Simulation summary

Calculations on Sr10Au5Bi2Sb3 in I4/mmm (temperature: 600, bands: hse06, carriers: electrons, doping: 19) with AMSET without the carriers' screening of phonons (r2SCAN's bands fitted to HSE06's, with spin-orbit coupling) yield a polar optical phonon (POP) fraction of intrinsic electron scattering at 600 K of 87 %, an electron POP scattering rate at 600 K (undoped crystal) of 38.2 per ps and an n-type Seebeck coefficient S (10¹⁹ cm⁻³, 600 K, AMSET) of -376 μV/K.
Calculations on Si2Te3 in C2/c with AMSET without the carriers' screening of phonons (r2SCAN's bands fitted to HSE06's, with spin-orbit coupling) yield a polar optical phonon (POP) fraction of intrinsic electron scattering at 600 K of 75 %, a best-to-worst-axis S²σ ratio at 600 K from AMSET, at the electron concentration that maximizes the best-axis S²σ of 4.4, an AMSET-calculated best-axis power factor (PF) at 600 K, maximized over electron concentration of 42.8 μW/(cm K²), an n-type electrical conductivity from AMSET at a carrier density of 10¹⁹ cm⁻³ and T = 600 K of 21 S/cm and an AMSET carrier mobility at an n-type doping level of 10¹⁹ cm⁻³ and T = 600 K of 13 cm²/Vs.
With AMSET without the carriers' screening of phonons (r2SCAN's bands fitted to HSE06's, with spin-orbit coupling), we obtain for full-Heusler Sr2AuBi (temperature: 600, bands: hse06, carriers: electrons, doping: 19) a polar optical phonon (POP) fraction of intrinsic electron scattering at 600 K of 89 %, an electron POP scattering rate at 600 K (undoped crystal) of 38.9 per ps and an n-type Seebeck coefficient S (10¹⁹ cm⁻³, 600 K, AMSET) of -379 μV/K.
Calculations on monoclinic BiTe2 in C2/m, #12 (temperature: 600, bands: hse06, carriers: electrons, doping: 19) with AMSET without the carriers' screening of phonons (r2SCAN's bands fitted to HSE06's, with spin-orbit coupling) yield a polar optical phonon (POP) fraction of intrinsic electron scattering at 600 K of 92 %, an electron POP scattering rate at 600 K (undoped crystal) of 69.0 per ps, an n-type electrical conductivity from AMSET at a carrier density of 10¹⁹ cm⁻³ and T = 600 K of 188 S/cm and an n-type Seebeck coefficient S (10¹⁹ cm⁻³, 600 K, AMSET) of -209 μV/K.